Simulation summary

With DFT (r2SCAN), we obtain for RaSrHf2O6 (space group Cmcm) a ΔHf of -3.59 eV per atom.
Calculations on Ti₄GaN₂H (space group #156) with DFT-PBEsol yield a ΔHf of -1.30 eV per atom.
With DFT (r2SCAN), we obtain for Pd2AgH2 (space group P-3m1) a ΔHf of -0.07 eV per atom.
Calculations on Cs₂MnSnCl₆ (space group #127) with r²SCAN+rVV10 yield a ΔHf of -1.85 eV per atom.
With DFT-PBEsol, we obtain for RbKSiO3 (space group P21) a ΔHf of -2.34 eV per atom.
Calculations on CaMgPt₂O₆ (space group #12) with DFT (r2SCAN) yield a ΔHf of -1.68 eV per atom.
With DFT (r2SCAN), we obtain for rhombohedral PbZrO₃ (space group #160) a ΔHf of -2.71 eV per atom.
With DFT (r2SCAN), we obtain for SrHgSn₂O₆ (space group #26) a ΔHf of -1.83 eV per atom.
With DFT (r2SCAN), we obtain for BaAu₃Ga (space group #129) a ΔHf of -0.64 eV per atom.
Calculations on NbSi₂P₄H (space group #194) with r²SCAN+rVV10 yield a ΔHf of -0.38 eV per atom.
With DFT (r2SCAN), we obtain for Ba5O4Te (space group Immm) a ΔHf of -2.58 eV per atom.
With DFT (r2SCAN), we obtain for PdPb2 (space group Fm-3m) a ΔHf of -0.20 eV per atom.
Calculations on K₂O (space group #62) with DFT (r2SCAN) yield a ΔHf of -1.14 eV per atom. Measurements on K2O (anti-fluorite, Fm-3m) find a formation enthalpy of -1.25 eV/atom (298 K).
With DFT (r2SCAN), we obtain for ScZrN2 (space group P4/mmm) a ΔHf of -2.11 eV per atom.
Calculations on TlSbS2 (space group C2/c) with r²SCAN+rVV10 yield a ΔHf of -0.40 eV per atom.
With DFT (r2SCAN), we obtain for BaYS₂ (space group #166) a ΔHf of -2.33 eV per atom.
Calculations on YInO₃ (space group #161) with DFT (r2SCAN) yield a ΔHf of -2.81 eV per atom.
With DFT (r2SCAN), we obtain for ZrPtGe (space group Pnma) a ΔHf of -1.06 eV per atom.
Calculations on Ruddlesden–Popper Na₂La₂Ti₃O₁₀ with DFT (r2SCAN) yield a ΔHf of -3.29 eV per atom.
Calculations on Na₃BAs₂ (space group #167) with r²SCAN+rVV10 yield a ΔHf of -0.39 eV per atom.
With DFT (r2SCAN), we obtain for Pt₂IrO₆ (space group #12) a ΔHf of -0.69 eV per atom.
Calculations on Ti4C (space group R-3m) with DFT (r2SCAN) yield a ΔHf of -0.41 eV per atom.
With r²SCAN+rVV10, we obtain for L21 ScPd₂Ga a ΔHf of -0.89 eV per atom.
With DFT-PBEsol, we obtain for BaPdH3 (space group P4/mbm) a ΔHf of -0.56 eV per atom.
Calculations on LaCuPO (space group #129) with DFT (r2SCAN) yield a ΔHf of -1.96 eV per atom.
Calculations on InTa(PO₄)₂ (space group #15) with DFT (r2SCAN) yield a ΔHf of -2.44 eV per atom.
Calculations on Li₂Si (space group #166) with r²SCAN+rVV10 yield a ΔHf of -0.23 eV per atom.
With DFT-PBE, we obtain for Zr3In (space group I4/mmm) a ΔHf of -0.23 eV per atom.
With r²SCAN+rVV10, we obtain for Na2PtS2 (space group C2/m) a ΔHf of -1.01 eV per atom.
With DFT (r2SCAN), we obtain for BaRuRhN (space group Pmmm) a ΔHf of -0.09 eV per atom.
Calculations on NiAs-type MgS (space group #194) with DFT (r2SCAN) yield a ΔHf of -1.65 eV per atom. In the lab, MgS (Fm-3m) shows a formation enthalpy of -346 kJ/mol (298.15 K).
With DFT (r2SCAN), we obtain for pyrochlore Cd₂Ta₂O₇ a ΔHf of -2.50 eV per atom.